Computed values

At the PET-OMAD-S (machine-learned potential) level, neutral Ca on the La site in CaLaY2Ru [No. 123] (30-atom cell, chemical potentials of the pure elements) shows a formation energy of 0.16 eV.
According to DFT-HSE06, neutral Sn on the Sb site (site 2 of 3) in Ba2Sn2Sb3 [No. 2] (28-atom simulation cell) has a density of states within about 0.4 eV of the Fermi level of 0.241 states/eV per atom.
According to SevenNet-0+D3(BJ) (machine-learned potential), Cl replacing S in ordered Mg0.5Cd0.5S0.5Te0.5 [No. 24] (1 in every 8 substituted) has a substitution energy of -0.56 eV.
At the DFT-PBEsol level, neutral Li in an interstitial position in Mn2CrGeS6 [No. 146] (30-atom simulation cell) shows a density of states within about 0.4 eV of the Fermi level of 0.555 states/eV per atom, a spin polarisation near the Fermi level of -60.60 %, a net spin moment of the cell of 17.07 μB and a largest spin moment on one atom of 2.384 μB.
At the r2SCAN+rVV10 level, Sn replacing W in omega-WB2 (1 in every 16 substituted) shows a density of states within about 0.4 eV of the Fermi level of 0.272 states/eV per atom.
According to DFT-HSE06, Nb substituting for Y in AlB2-type YB2 [P6/mmm] (1 in 18) (remark: doubtful: it includes the strain energy of another functional's geometry) has a substitution energy of -0.73 eV.
At the DFT-HSE06 level, the (100) surface of CaPt3P [I4mm] (8.0 Å film) shows a calculated band gap of 0.00 eV. Experimentally, bulk CaPt3P (antiperovskite-based tetragonal, P4/nmm) has a band gap of 0 eV (a metal, no gap).
According to DFT-PBEsol, Nb8Cu [No. 69] has a volume of 16.9 Å³ per atom.
According to MS0, Se replacing P in Ba2ScP2 [No. 15] (1 in every 12 substituted) (remark: doubtful: it includes the strain energy of another functional's geometry) has a substitution energy of -0.39 eV.
At the DFT-r2SCAN level, ordered In0.8Al0.2Sb [No. 22] shows a lattice constant a of 6.474 Å, a lattice constant b of 6.474 Å and a lattice constant c of 32.41 Å.
According to HSEsol, Pb replacing In (site 1 of 2) in ScInAlN3 [No. 156] (1 in every 6 substituted) (remark: doubtful) has a net spin moment of the cell of 0.500 μB and a largest spin moment on one atom of 0.089 μB.
According to DFT-r2SCAN, the (101) facet of MgNb2Rh3 [No. 123] (11.2 Å thick layer) has a density of states within about 0.2 eV of the Fermi level of 0.688 states/eV per atom.